LaNi2Zn4 in P42/mnm
functional: r2SCAN meta-GGA
mean Bader basin volume (La): 21.1 Å³
mean Bader basin volume (Ni): 15.5 Å³
mean Bader basin volume (Zn): 14.4 Å³

HfTeSe in C2/m
functional: r2SCAN+rVV10
hydrostatic bulk modulus: 25.4 GPa